Computed values

Task: estimate the r2SCAN result for TlSrInF6 (Imma).
Answer: electron DOS mass m_de 2.9 m0, N_c at 300 K 1.3e+20 cm⁻³, energy separation between the two lowest conduction bands 0.97 eV, hole mass 4.4 m0, valence-band density-of-states effective mass 6.9 m0 and N_v at 300 K 4.6e+20 cm⁻³

Task: estimate the r2SCAN+rVV10 result for C5H4INO (Pna21).
Answer: electron DOS mass m_de 9.8 m0, N_c at 300 K 7.7e+20 cm⁻³, energy separation between the two lowest conduction bands 0.00 eV, hole mass 11 m0, valence-band density-of-states effective mass 11 m0 and N_v at 300 K 9.4e+20 cm⁻³

Task: estimate the r2SCAN+U result for Mn5Fe4O12 (P-1).
Answer: electron DOS mass m_de 3.9 m0, N_c at 300 K 2e+20 cm⁻³, energy separation to the next conduction band of the same spin 0.03 eV, energy separation to the opposite-spin conduction band minimum 1.91 eV, hole mass 5.4 m0 and valence-band density-of-states effective mass 4.6 m0

Task: estimate the r2SCAN+rVV10 result for Tl2UGeS4 (P2/m).
Answer: electron DOS mass m_de 2.1 m0, N_c at 300 K 7.8e+19 cm⁻³, energy separation to the next conduction band of the same spin 0.03 eV, hole mass 1.7 m0, valence-band density-of-states effective mass 4.8 m0 and N_v at 300 K 2.7e+20 cm⁻³

Task: estimate the r2SCAN+rVV10 result for Na2MgTe2 (Ibam).
Answer: electron DOS mass m_de 0.22 m0, N_c at 300 K 2.6e+18 cm⁻³, energy separation between the two lowest conduction bands 0.13 eV, hole mass 1.1 m0, valence-band density-of-states effective mass 3.0 m0 and N_v at 300 K 1.3e+20 cm⁻³

Task: estimate the r2SCAN result for CsRbCl2F2 (I4mm).
Answer: electron DOS mass m_de 3.1 m0, N_c at 300 K 1.3e+20 cm⁻³, energy separation between the two lowest conduction bands 2.61 eV, hole mass 5.1 m0, valence-band density-of-states effective mass 16 m0 and N_v at 300 K 1.7e+21 cm⁻³

Q: What does r2SCAN+rVV10 give for Cs2Na2ThSe4 (C2/m)?
A: The electron DOS mass m_de is 1.9 m0, the N_c at 300 K is 6.5e+19 cm⁻³, the energy separation between the two lowest conduction bands is 0.75 eV, the hole mass is 2.3 m0, the valence-band density-of-states effective mass is 3.6 m0 and the N_v at 300 K is 1.7e+20 cm⁻³.

Q: What does r2SCAN give for RbNdSi(CN2)4 (I-4)?
A: The electron DOS mass m_de is 4.9 m0, the N_c at 300 K is 2.7e+20 cm⁻³, the energy separation between the two lowest conduction bands is 0.46 eV, the hole mass is 4.2 m0, the valence-band density-of-states effective mass is 6.3 m0 and the N_v at 300 K is 4e+20 cm⁻³.